First-principles data

According to r2SCAN+rVV10, the reaction O-H* + CoCp2 → O-Co(C5H5)* + CpH (CoCp2 = bis(cyclopentadienyl)cobalt) on amorphous HfO2 with 6.7 OH per nm² (1.19 nm² cell) (remark: this method missed its lab check on barriers; a spin crossing wasn't calculated; one patch of a glass that a learned potential made) has an energy barrier with respect to the adsorbed state of 1.38 eV and a saddle-point energy relative to the isolated reactants of 0.33 eV.